Task: estimate the r²SCAN+SOC result for BiTeI (P3m1) (remark: The undoped crystal's own electrons and holes change the coefficient by 10 μV/K or more up to 10¹⁹ per cm³ at 600 K and up to 10¹⁹ at 900 K, and the second set's often at heavier doping and lower temperature too. Those values, of which some even have their sign reversed, hang on the gap, and on giving electrons and holes the same relaxation time. r2SCAN usually makes a gap too narrow. HSE06 gives these bands a gap of 0.44 eV).
Answer: n_i at 300 K 1.1e+16 cm⁻³, n_i at 600 K 9.1e+17 cm⁻³ and n_i at 900 K 5.9e+18 cm⁻³